Simulation summary

According to MACE-MPA-0 (machine-learned potential), Al3InSbAs3 in R3m has a formation energy per atom of -0.32 eV atom⁻¹.
At the rev-vdW-DF2 level, a two-dimensional crystal of ordered MoS0.5Se1.5 in Pmn2_1, #31 (thickness 1 layer) shows a formation energy per atom of -0.70 eV atom⁻¹.
According to MACE-MPA-0 (machine-learned potential), Ca6AsNSb2 in Fm-3m, #225 has a formation energy per atom of -1.02 eV atom⁻¹.
According to GGA-PBE, Al4CuRh in I422, #97 has a formation energy per atom of -0.43 eV atom⁻¹.
According to GGA-PBE, InAlAsSb in R3m (remark: doubtful: it includes the strain energy of another functional's geometry) has a formation energy per atom of -0.22 eV atom⁻¹.
At the GGA-PBEsol level, AgCo in P-6m2, #187 shows a formation energy per atom of 0.46 eV atom⁻¹.
At the GGA-PBEsol level, LiGeNbO5 in Pnma, #62 (remark: doubtful: it includes the strain energy of another functional's geometry) shows a formation energy per atom of -2.30 eV atom⁻¹.
At the AM05 level, NbTaN in P3m1, #156 (remark: doubtful: it includes the strain energy of another functional's geometry) shows a formation energy per atom of -1.03 eV atom⁻¹.
At the GGA-PBEsol level, MgLaGa in P-62m (remark: doubtful: it includes the strain energy of another functional's geometry) shows a formation energy per atom of -0.48 eV atom⁻¹.
According to GGA-PBE, ordered Si0.5Ge0.5 in Pm, #6 has a formation energy per atom of 0.02 eV atom⁻¹.
At the SevenNet-l3i5 (machine-learned potential) level, BaSr3Zr4O12 in Pm shows a formation energy per atom of -3.23 eV atom⁻¹.
At the MACE-MPA-0 (machine-learned potential) level, TaWGe4 in Cmmm shows a formation energy per atom of -0.07 eV atom⁻¹.
According to PET-MAD-S 1.6 (machine-learned potential), ordered Ta0.5Nb0.5P in Imm2, #44 has a formation energy per atom of -1.06 eV atom⁻¹.
At the GGA-PBEsol level, Hf2ScN3 in Immm shows a formation energy per atom of -2.08 eV atom⁻¹.
At the AM05 level, PtPdSi2 in Pmn21 (remark: doubtful: it includes the strain energy of another functional's geometry) shows a formation energy per atom of -0.71 eV atom⁻¹.
At the PET-OMAD-S (machine-learned potential) level, ReP3 in Pnma shows a formation energy per atom of -0.40 eV atom⁻¹.
According to GGA-PBE, FeGa3O6 in R3, #146 (remark: doubtful: it includes the strain energy of another functional's geometry) has a formation energy per atom of -1.60 eV atom⁻¹.
According to GGA-PBE, ordered NiGe0.25Si0.75 in Pm, #6 has a formation energy per atom of -0.45 eV atom⁻¹.
At the RPBE level, ScAlO3 in C2/m (remark: doubtful: it includes the strain energy of another functional's geometry) shows a formation energy per atom of -3.05 eV atom⁻¹.
According to MACE-MPA-0 (machine-learned potential), Co3Ti2GeSi3 in Amm2, #38 has a formation energy per atom of -0.48 eV atom⁻¹.
At the r²SCAN level, In5Ag4AuSn2 in Cm, #8 shows a formation energy per atom of 0.01 eV atom⁻¹.
According to GGA-PBEsol, Sc3Y2N5 in Immm, #71 has a formation energy per atom of -1.95 eV atom⁻¹.
According to PET-OMat-S (machine-learned potential), Cd4Se3Te in Pmm2 has a formation energy per atom of -0.58 eV atom⁻¹.
At the GGA-PBEsol level, GaIn2Sb3 in P3m1, #156 shows a formation energy per atom of -0.07 eV atom⁻¹.
According to SCAN, ordered TiTa0.5Nb0.5Ru4Al2 in I4/mmm, #139 (remark: doubtful: it includes the strain energy of another functional's geometry) has a formation energy per atom of -0.91 eV atom⁻¹.
According to optB88-vdW, ordered K3AuSi1.5Ge2.5 in Pm, #6 (remark: doubtful: it includes the strain energy of another functional's geometry) has a formation energy per atom of -0.25 eV atom⁻¹.
According to r²SCAN, RuGeS in Pmn2_1, #31 (remark: doubtful: it includes the strain energy of another functional's geometry) has a formation energy per atom of -0.49 eV atom⁻¹.
At the LAK level, bronze-phase TiO2 (remark: doubtful: it includes the strain energy of another functional's geometry) shows a formation energy per atom of -3.40 eV atom⁻¹. When TiO2 (phase not stated) is measured, the formation enthalpy is -944.7 kJ/mol (298 K).
At the PET-OMat-S (machine-learned potential) level, PdPtSe3Te in P2_1, #4 (remark: doubtful: it includes the strain energy of another functional's geometry) shows a formation energy per atom of -0.25 eV atom⁻¹.
According to BLYP, AlTiO3 in R3c, #161 (remark: doubtful: it includes the strain energy of another functional's geometry) has a formation energy per atom of -3.10 eV atom⁻¹.
At the GGA-PBEsol level, a two-dimensional crystal of As2Se3 shows a formation energy per atom of -0.04 eV atom⁻¹.
At the DFT-LDA level, a sheet of MnNiCl2Br2 in C2/m (1 layer) (remark: doubtful: it includes the strain energy of another functional's geometry) shows a formation energy per atom of -0.79 eV atom⁻¹.